Computed values

m-HfO$_2$, Pd substitutional on Hf (PdHf), net spin moment: 0 μB for charge 0, 1 μB for charge -1 by HSE (remark: the host also self-traps holes; such values missed their lab check) → emission width at 0 K (hole capture at charge -1) 0.55 eV
reaction Ru(PhEt)(chd)* → Ru(cyclo[C(CHCH3)CHCHCHCHCH])(chd)* + H* on Ru(0001), PhEt: ethylbenzene, chd: 1,3-cyclohexadiene by harmonic transition-state theory on RPBE//rev-vdW-DF2 (remark: the reactant is unbound in this method, so this means little) → log10 of the forward rate constant in s⁻¹ (200 °C) 9.6, log10 of the forward rate constant in s⁻¹ (300 °C) 10.3, log10 of the forward rate constant in s⁻¹ (400 °C) 10.7
gaseous ZrCl3(OiPr)⁻, doublet, anion of: trichloro(isopropoxo)zirconium by ωB97X-D3(BJ) → Hirshfeld charge on the Zr atom 0.40 e, Hirshfeld charge on each Cl atom -0.36 e, Hirshfeld charge on the isopropoxo ligand -0.31 e, Hirshfeld spin population on the Zr atom 0.84, Hirshfeld spin population on each Cl atom 0.04, Hirshfeld spin population on the isopropoxo ligand 0.04
an adlayer of Al(CH3) on Al/Ir-terminated IrAl(110), 1.02 nm² cell by RPBE//rev-vdW-DF2 (remark: not checked against measurements) → mean formation energy per adsorbate (8.8 per nm², against Al(s), CH4(g) and H2(g)) -0.07 eV, mean formation energy per adsorbate (9.8 per nm², against Al(s), CH4(g) and H2(g)) 0.21 eV
clean Ru(0001) surface versus an a-SiO$_2$ surface with 4.1 OH groups per nm², initial uptake of RuO4 after the inhibitor trimethoxy(propyl)silane (100 Pa; a layer with a one-molecule gap in each cell wherever it stays), gas-phase precursor at a pressure of 10 Pa by transition-state theory on optB88-vdW//r2SCAN+rVV10 (no better than guessing on published processes) (remark: r2SCAN+rVV10 missed its lab check on sticking probabilities; first steps on ideal surfaces, not a film's selectivity; one patch of a glass that a learned potential made; the limits are for a further step that takes 1 s or no time; the slab has a lower form; this approach missed its lab check on selectivity; uptake on Ru(0001) may be too high) → lower limit of log10 of the uptake rate on Ru(0001) over that on SiO2 (150 °C) 10.1, upper limit of log10 of the uptake rate on Ru(0001) over that on SiO2 (150 °C) 22.2
gas-phase electron–TiOCl collision process yielding the TiCl⁺ fragment ion, a neutral O atom and 2 free electrons by ωB97M-V//ωB97X-D3(BJ) (remark: not checked against measurements; unsure, as CCSD(T) disagrees) → thermochemical threshold energy at 0 K 13.79 eV
isolated neutral Mg–As atom pair, lowest-lying state found, classical elastic scattering, repulsive part of the interaction, As initially at rest, vs. Mg lab kinetic energy by scalar-relativistic r2SCAN (remark: not checked against measurements) → nuclear stopping cross section (at 132 eV) 150 eV Å², nuclear stopping cross section (at 397 eV) 262 eV Å², nuclear stopping cross section (at 1324 eV) 433 eV Å², nuclear stopping cross section (at 3973 eV) 593 eV Å²
Al3Ti in I4/mmm, free-standing 0.46 nm thick (112) film, D022 structure, 2 atomic layers, 300 K, current along [11-1] by RPBE on rescaled r2SCAN geometries (remark: not checked against measurements; functionals differ widely on its moments) → ballistic conductance per width 2.40 G₀/nm, ballistic conductance per cross-sectional area 0.401 ×10¹⁵ S/m², ratio to the bulk's ballistic conductance per area 0.799, ratio to the bulk's conductivity (at the same constant relaxation time) 0.729
VO$_2$(H$_2$O)$_4$+ + H$_3$PO$_4$ = VO$_2$(H$_3$PO$_4$)(H$_2$O)$_3$+ + H$_2$O (aqueous), ligand, in any protonation state: phosphate by LC-ωPBE-D3(BJ)/SMD//B3LYP-D4 with no outer waters (remark: not checked against measurements, and ωB97M-V/SMD's mean absolute error on binding constants is 8.1 log units) → log10 of the equilibrium constant at 25 °C 1.3
cleavage of fluorine from surface-bound Al(CH$_3$)F$_2$, with Al(CH$_3$)F and F both staying adsorbed, on Al$_3$Ta(110) terminated by aluminum by harmonic transition-state theory on RPBE//rev-vdW-DF2 → log10 of the forward rate constant in s⁻¹ (200 °C) 6.2, log10 of the forward rate constant in s⁻¹ (300 °C) 7.4, log10 of the forward rate constant in s⁻¹ (400 °C) 8.2, log10 of the backward rate constant in s⁻¹ (300 °C, per site at unit coverages) 12.8, log10 of the reaction probability per collision from the gas (300 °C) 0.0
amorphous InGaZnO$_4$ generated with a cooling rate of 270 K/ps, O atom (bonded to 3 In and 1 Ga; 2.86 Å from the defect) at an O vacancy (charge 0; the missing O was bonded to 1 In and 2 Zn; nearest metals Zn at 1.4 Å, In at 1.7 Å, Zn at 1.8 Å, In at 3.2 Å and Zn at 3.5 Å) by r²SCAN (remark: not checked against measurements; a learned potential made the glass; the structure isn't a minimum in HSE06; with the core hole its sign may differ) → initial-state O 1s binding-energy shift (relative to its element's mean in the defect-free film) -0.23 eV, initial-state O 1s binding-energy shift (relative to the same atom without the defect) -0.06 eV
hydroxylated m-ZrO$_2$(-111) [4.5 bridging OH nm⁻², 4.5 OH nm⁻² → Br], reaction OH(surface) + 1/2 Br2(g) → Br(surface) + 1/2 O2(g) + 1/2 H2(g), surface area of 1.33 nm² per cell by RPBE//r2SCAN+rVV10 (remark: not checked against measurements) → mean reaction energy (from zero up to this coverage) 1.65 eV